Computed values

| formula | system | method | remark | energy barrier for the surface reaction from the adsorbed initial state [eV] | transition-state level on the energy profile, with the gas-phase reactant as zero [eV] |
|---|---|---|---|---|---|
| reaction Rh(hfac)(CO)2* → Rh(hfac)(CO)* + CO* on Rh(100) | hfac: hexafluoroacetylacetonate | optB88-vdW//rev-vdW-DF2 | the same calculation in rev-vdW-DF2 missed its lab check | 0.21 | -4.03 |
| reaction MoCp2Cl2* → MoCp2Cl* + Cl* on Mo(110) | - | optB88-vdW//rev-vdW-DF2 | the same calculation in rev-vdW-DF2 missed its lab check; it probably has a faster way to split; further bonds break past the saddle | 0.28 | -2.81 |